DFT results

According to optB88-vdW, Ru4Ge3Si (R3) (remark: doubtful: it includes the strain energy of another functional's geometry) has a formation enthalpy of -0.27 eV/atom. According to PET-OMAD-S (machine-learned potential), SnGe₃S₄ (C2/m) has a Voigt–Reuss–Hill shear modulus of 30.02 GPa, a VRH-averaged elastic modulus E of 77.27 GPa, a Poisson's ratio from the Hill-averaged bulk and shear moduli of 0.287, a longitudinal acoustic velocity (polycrystalline average) of 4.585 km/s, a polycrystalline transverse sound velocity of 2.507 km/s and a θD from the mean sound velocity of 305.6 K. According to PBE, Sb₃O₇F (Cmmm) ((010) in-plane biaxial strain of +2%) has a lattice constant a of 6.637 Å, a unit-cell parameter b of 10.92 Å, a lattice constant c of 3.909 Å, a mass density of 5.819 g/cc, an average nearest-neighbor distance ⟨dNN⟩ of 2.004 Å and a smallest first-neighbour distance of oxygen of 1.955 Å. At the PBEsol level, Zn5S4Se (I-4m2) (-2.4% biaxial strain in the (001) plane) shows an orientationally averaged effective hole mass (harmonic average) of 0.344 m_e, an energy relative to the unstrained structure of 7.116 meV atom⁻¹ and a mean in-plane stress (negative in compression) of -2.318 GPa. According to MACE-MPA-0 (machine-learned potential), In₂GaAlS₆ (P6̄m2) (at 3 GPa) has a V/N of 20.5 Å^3/atom. According to PBE, CdZn₃O₄ (P3m1) ((0001) in-plane biaxial strain of +0.75%) has a V/N of 13.6 Å^3/atom. At the LDA level, TiFeSb (F4̄3m) shows a formation enthalpy of -0.49 eV/atom. According to PBE, HfTiSi₄ (F222) (+2% axial strain in the [001] direction) has a V/N of 15.5 Å^3/atom.